{"formula": "thorium ruthenium silicide (ThRu3Si2)", "sg": "#191", "xc": "r²SCAN", "R at λ = 450 nm [%]": 46, "R at λ = 550 nm [%]": 51, "R at λ = 633 nm [%]": 55, "R at λ = 650 nm [%]": 55}
{"formula": "barium indium gallium germanide (BaIn2GaGe)", "sg": "#44", "xc": "r²SCAN", "R at λ = 450 nm [%]": 63, "R at λ = 550 nm [%]": 58, "R at λ = 633 nm [%]": 60, "R at λ = 650 nm [%]": 60}